Relaxed structures from a DFT study of Al on Ta's site at the 1/2⟨111⟩ edge dislocation in Ta (Im-3m)

They can include metastable forms and reference structures, such as a clean host or a free molecule. Learned potentials proposed many of the starting structures, and made any amorphous part.

The defect in the perfect supercell (AlTa215), relaxed in PBEsol with the first 40 atoms held:
216
Lattice="22.7373 0 0 11.3687 20.8855 4.0194 0 0 8.0389" pbc="T T T"
Ta 14.211 0 0
Ta 15.158 0 2.68
Ta 15.158 9.283 2.68
Ta 9.474 13.924 2.68
Ta 12.316 13.924 2.68
Ta 15.158 13.924 2.68
Ta 18 13.924 2.68
Ta 14.211 2.321 4.019
Ta 14.211 6.962 4.019
Ta 14.211 11.603 4.019
Ta 22.737 16.244 4.019
Ta 25.58 16.244 4.019
Ta 28.422 16.244 4.019
Ta 13.263 0 5.359
Ta 13.263 9.283 5.359
Ta 10.421 13.924 5.359
Ta 13.263 13.924 5.359
Ta 16.106 13.924 5.359
Ta 18.948 13.924 5.359
Ta 24.632 18.565 5.359
Ta 27.474 18.565 5.359
Ta 12.316 11.603 6.699
Ta 15.158 11.603 6.699
Ta 20.843 16.244 6.699
Ta 23.685 16.244 6.699
Ta 26.527 16.244 6.699
Ta 29.369 16.244 6.699
Ta 14.211 9.283 8.039
Ta 11.369 13.924 8.039
Ta 14.211 13.924 8.039
Ta 17.053 13.924 8.039
Ta 25.58 18.565 8.039
Ta 13.263 11.603 9.379
Ta 16.106 11.603 9.379
Ta 21.79 16.244 9.379
Ta 24.632 16.244 9.379
Ta 27.474 16.244 9.379
Ta 30.316 16.244 9.379
Ta 23.685 18.565 10.719
Ta 26.527 18.565 10.719
Ta 5.677 0.009 0.001
Ta 8.524 0.003 0.001
Ta 11.368 0.001 -0.001
Ta 17.055 0.002 0.001
Ta 19.9 0.004 0
Ta 4.729 2.33 1.339
Ta 7.567 2.325 1.34
Ta 10.415 2.319 1.34
Ta 13.264 2.321 1.339
Ta 16.105 2.321 1.34
Ta 18.95 2.322 1.342
Ta 21.795 2.323 1.342
Ta 7.566 6.954 1.338
Ta 10.415 6.961 1.341
Ta 13.264 6.962 1.34
Ta 16.105 6.962 1.34
Ta 18.95 6.962 1.341
Ta 21.794 6.963 1.343
Ta 24.629 6.979 1.347
Ta 1.893 2.298 1.351
Ta 3.786 0.013 2.674
Ta 9.473 0.001 2.679
Ta 12.314 0.001 2.679
Ta 18.003 0.002 2.68
Ta 20.844 0.004 2.679
Ta 3.794 4.639 2.713
Ta 6.634 4.64 2.671
Ta 9.471 4.641 2.682
Ta 12.317 4.641 2.678
Ta 15.159 4.641 2.68
Ta 18.006 4.643 2.681
Ta 20.855 4.641 2.674
Ta 23.694 4.641 2.653
Ta 6.637 9.285 2.684
Ta 9.473 9.28 2.679
Ta 12.314 9.282 2.679
Ta 18.002 9.282 2.681
Ta 20.843 9.282 2.678
Ta 23.682 9.29 2.685
Ta 26.525 9.269 2.674
Ta 20.842 13.925 2.68
Ta 23.685 13.923 2.682
Ta 26.526 13.923 2.679
Ta 29.369 13.922 2.679
Ta 2.842 2.321 4.021
Ta 5.672 2.329 4.022
Ta 8.52 2.322 4.019
Ta 11.368 2.322 4.019
Ta 17.054 2.322 4.019
Ta 19.902 2.323 4.02
Ta 22.75 2.331 4.018
Ta 5.671 6.951 4.02
Ta 8.519 6.959 4.019
Ta 11.368 6.961 4.019
Ta 17.054 6.961 4.02
Ta 19.901 6.961 4.019
Ta 22.75 6.953 4.017
Ta 25.579 6.961 4.017
Ta 8.525 11.602 4.018
Ta 11.369 11.603 4.02
Ta 17.053 11.604 4.018
Ta 19.895 11.603 4.021
Ta 22.737 11.602 4.019
Ta 25.578 11.596 4.02
Ta 28.418 11.601 4.019
Ta 11.368 16.245 4.021
Ta 14.211 16.245 4.018
Ta 17.052 16.245 4.019
Ta 19.894 16.247 4.02
Ta 31.264 16.246 4.019
Ta 24.628 4.644 5.327
Ta 1.897 0.013 5.365
Ta 7.579 0.001 5.36
Ta 10.419 0.001 5.358
Ta 16.108 0.001 5.359
Ta 18.948 0.002 5.359
Ta 4.727 4.641 5.385
Ta 7.566 4.641 5.364
Ta 10.415 4.64 5.357
Ta 13.262 4.642 5.358
Ta 16.105 4.642 5.36
Ta 18.951 4.642 5.357
Ta 21.788 4.643 5.367
Ta 7.577 9.278 5.36
Ta 10.418 9.28 5.359
Ta 16.108 9.282 5.36
Ta 18.949 9.281 5.359
Ta 21.784 9.286 5.351
Ta 24.636 9.269 5.364
Ta 27.478 9.291 5.351
Ta 7.58 13.924 5.359
Ta 21.791 13.924 5.36
Ta 24.633 13.924 5.361
Ta 27.475 13.922 5.357
Ta 10.422 18.569 5.359
Ta 13.264 18.565 5.358
Ta 16.105 18.566 5.358
Ta 18.947 18.567 5.359
Ta 21.789 18.566 5.359
Ta 30.316 18.564 5.36
Ta 3.793 2.303 6.692
Ta 6.627 2.319 6.697
Ta 9.472 2.32 6.697
Ta 12.316 2.321 6.699
Ta 15.157 2.321 6.699
Ta 18.006 2.321 6.698
Ta 20.856 2.329 6.701
Ta 23.695 2.337 6.704
Ta 6.627 6.959 6.697
Ta 9.471 6.96 6.697
Ta 12.317 6.962 6.699
Ta 15.158 6.962 6.7
Ta 18.006 6.963 6.699
Ta 20.855 6.958 6.699
Ta 23.692 6.953 6.7
Ta 26.527 6.983 6.687
Ta 6.63 11.599 6.7
Ta 9.474 11.603 6.698
Ta 18.001 11.602 6.7
Ta 20.844 11.602 6.699
Ta 23.686 11.602 6.7
Ta 26.526 11.603 6.701
Ta 9.473 16.244 6.7
Ta 12.316 16.245 6.701
Ta 15.158 16.244 6.697
Ta 18 16.244 6.698
Ta 12.312 20.876 6.707
Ta 18.006 20.882 6.707
Ta 0.006 0.012 8.039
Ta 2.842 0.002 8.038
Al 2.842 4.641 8.039
Ta 5.704 4.636 8.039
Ta 8.537 4.64 8.042
Ta 11.366 4.641 8.036
Ta 14.211 4.641 8.039
Ta 17.055 4.642 8.041
Ta 19.885 4.642 8.036
Ta 22.718 4.646 8.039
Ta 5.678 9.271 8.038
Ta 8.522 9.278 8.039
Ta 11.367 9.281 8.038
Ta 17.054 9.282 8.04
Ta 19.898 9.28 8.038
Ta 22.745 9.273 8.038
Ta 25.58 9.28 8.039
Ta 8.526 13.922 8.04
Ta 19.897 13.921 8.038
Ta 22.738 13.924 8.04
Ta 25.579 13.923 8.04
Ta 28.422 13.922 8.038
Ta 11.372 18.567 8.039
Ta 14.212 18.572 8.039
Ta 17.053 18.566 8.04
Ta 19.895 18.565 8.038
Ta 22.738 18.564 8.04
Ta 28.422 18.564 8.038
Ta 31.266 18.566 8.041
Ta 4.726 6.945 9.373
Ta 7.579 11.602 9.376
Ta 10.421 11.602 9.378
Ta 18.948 11.604 9.38
Ta 21.791 11.6 9.375
Ta 24.634 11.603 9.377
Ta 27.474 11.6 9.378
Ta 10.421 16.246 9.38
Ta 13.264 16.245 9.379
Ta 16.105 16.245 9.376
Ta 18.948 16.243 9.378
Ta 16.108 20.878 9.373
Ta 33.154 20.883 9.374
Ta 12.316 18.568 10.72
Ta 15.157 18.565 10.72
Ta 17.999 18.568 10.722
Ta 20.843 18.564 10.718
Ta 29.37 18.566 10.719
Ta 32.211 18.566 10.721
